Computed values

Sr₂Rh₃Cu (101̄1) surface (No. 166) by r²SCAN → workfunction 2.40 eV
A15 Ti₃Pt (211) surface by r2SCAN+rVV10 → workfunction 3.78 eV
Ta₂ZnGa₂Al₃ (111) surface (No. 115) by r²SCAN → workfunction 4.36 eV
Er2B4C (Immm), (103) surface by r²SCAN → workfunction 3.41 eV
TaNb2Mo2 (Cmcm), (001) surface by r²SCAN → workfunction 4.64 eV
Sc₆Mg₂C (111) surface (No. 225) by r²SCAN → workfunction 3.88 eV
Ta2PdS6 (C2/m), (20-1) surface by r2SCAN+rVV10 → workfunction 5.71 eV
B2 NiGa (Pm-3m), (111) surface, no spin by r²SCAN → workfunction 4.64 eV
Hf₂CoP (111) surface (No. 11), spin-restricted by r²SCAN → workfunction 4.03 eV
TaPt₃ (101̄3) surface (No. 194) by r²SCAN → workfunction 4.72 eV
YNi2Si (Pnma), (110) surface, no spin by PBEsol → workfunction 3.72 eV
half-Heusler MgPtSb (100) surface by r²SCAN → workfunction 4.49 eV
Zr8N5 (C2/m), (023) surface by r²SCAN → workfunction 3.27 eV
IrGe (101) surface (No. 62) by PBEsol → workfunction 4.94 eV
Ta₃Al (110) surface (No. 63) by LDA → workfunction 4.42 eV
Ca₂Pt₂Sn (010) surface (No. 15) by r2SCAN+rVV10 → workfunction 3.54 eV